First-principles data

crystal	case	method	remark	energy of the transition state relative to the gas-phase reactant [eV]
bond-breaking step MoCl5* → MoCl4* + chlorine adatom on molybdenum (110) with a preadsorbed NH density of 10.7 nm⁻²	surface cell area 1.12 nm²	r2SCAN+rVV10//rev-vdW-DF2	the same calculation in rev-vdW-DF2 missed its lab check on clean surfaces' barriers; the barrier may be too high, as the path starts above the reactants' lowest state; the layer rearranges into a higher form than its reference, and a lower one may exist	-2.12
Ru(10-11): cyclo[CH(CH2CH3)CH2CH2CH2CH2CH2]* → cyclo[C(CH2CH3)CH2CH2CH2CH2CH2]* + H*	-	RPBE//rev-vdW-DF2	-	1.70
reaction N2* → 2 N* on Si-terminated C49-TiSi2(021) (axes a < c < b)	-	RPBE//rev-vdW-DF2	-	0.58
SiCl3OC(CH3)(CHC(CH3)(O))* → SiCl2OC(CH3)(CHC(CH3)(O))* + Cl* on Si-terminated NiSi2(111)	-	RPBE//rev-vdW-DF2	-	1.18
reaction Cu(acac)2* → Cu(acac)* + acac* on Al-terminated θ-CuAl2(001) precovered with 3.8 CH3 per nm²	1.83 nm² cell, acac: acetylacetonate	RPBE//rev-vdW-DF2	the barrier may be far too high, as the path may not begin at the reactant's lowest pose; the surface itself rearranges; the layer rearranges into a higher form than its reference, and a lower one may exist; the search may have missed a lower arrangement of the layer; an earlier saddle may be higher	-0.67
surface decomposition of SiBr2Cl2* to SiBr2Cl* + Cl* on the Si termination of tetragonal-phase MoSi2(112)	-	RPBE//rev-vdW-DF2	-	1.07
reaction RuCp2* → Ru(cyclo[CCHCHCHCH])(Cp)* + H* on Al-terminated RuAl(100) precovered with 22.3 Ru per nm²	surface cell area 1.61 nm²	optB88-vdW//rev-vdW-DF2	the same calculation in rev-vdW-DF2 missed its lab check on clean surfaces' barriers; the barrier may be far too high, as the path may not begin at the reactant's lowest pose; the program warned about an electronic state; the search may have missed a lower arrangement of the layer	-4.25
the reaction O2* → 2 O* on Ru/Si-terminated CsCl-type RuSi(110) precovered with 13.4 O per nm²	0.97 nm² cell	rev-vdW-DF2	this method missed its lab check on clean surfaces' barriers; the layer has a lower arrangement that the search missed; the surface itself rearranges; the layer rearranges into a higher form than its reference, and a lower one may exist; may include a further rebuilding of the surface; the path may rise further; any barrier to entering the layer is left out; only an estimate, as no saddle converged	-2.15